Calculations on an In atom (bonded to 6 O; 3.36 Å from the defect) at an O vacancy holding one H (charge -1; as H on metal; the missing O was bonded to 4 In; nearest metals In at 2.0 Å, In at 2.0 Å, In at 2.5 Å, In at 2.5 Å and Zn at 3.4 Å) in a-InGaZnO (In:Ga:Zn = 10:1:1) with LAK on r2SCAN geometries (remark: such values missed their lab check, which had only other elements; a learned potential made the glass; it may ionize in a larger cell; metals trap two of the electrons, and in HSE06 such forms are almost never as stable as charge +1) yield a quadrupole coupling C_Q of ¹¹⁵In of -179 MHz.